Compound; Symmetry; Case; Functional; Result
IrSrY3; P21/m; 193Ir Mössbauer resonance; r²SCAN; "Ir Mössbauer ΔE_Q -3.89 mm/s; principal component of the electric field gradient at the iridium site -24.6 ×10²¹ V/m²; asymmetry parameter of the electric field gradient at Ir 0.39"
IrNi5Rh6; Cmmm; 193Ir Mössbauer resonance; r²SCAN; "Ir Mössbauer ΔE_Q -0.63 mm/s; principal component of the electric field gradient at the iridium site -4.00 ×10²¹ V/m²; asymmetry parameter of the electric field gradient at Ir 0.32"
AuSb3; R-3m; 197Au Mössbauer resonance; r2SCAN+rVV10; "Au Mössbauer ΔE_Q 0.31 mm/s; principal component of the electric field gradient at the gold site 2.95 ×10²¹ V/m²; asymmetry parameter of the electric field gradient at Au 0.00"
AuBa4Pd2; I-42d; 197Au Mössbauer resonance; r²SCAN; "Au Mössbauer ΔE_Q -1.34 mm/s; principal component of the electric field gradient at the gold site -12.7 ×10²¹ V/m²; asymmetry parameter of the electric field gradient at Au 0.00"
LaYAu2; P4/mmm; 197Au Mössbauer spectrum; r²SCAN; "Au Mössbauer ΔE_Q -0.74 mm/s; principal component of the electric field gradient at the gold site -7.00 ×10²¹ V/m²; asymmetry parameter of the electric field gradient at Au 0.00"
AuGe4Rh3; Pm; 197Au Mössbauer resonance; r²SCAN; "Au Mössbauer ΔE_Q 1.69 mm/s; principal component of the electric field gradient at the gold site 15.0 ×10²¹ V/m²; asymmetry parameter of the electric field gradient at Au 0.61"
Ni3Ir2B2; C2/m; 193Ir Mössbauer spectrum; r²SCAN; "Ir Mössbauer ΔE_Q 1.31 mm/s; principal component of the electric field gradient at the iridium site 8.02 ×10²¹ V/m²; asymmetry parameter of the electric field gradient at Ir 0.60"
Cu9Au2Zn; P4/mmm; 197Au Mössbauer spectrum; r²SCAN; "Au Mössbauer ΔE_Q -0.02 mm/s; principal component of the electric field gradient at the gold site -0.148 ×10²¹ V/m²; asymmetry parameter of the electric field gradient at Au 0.00"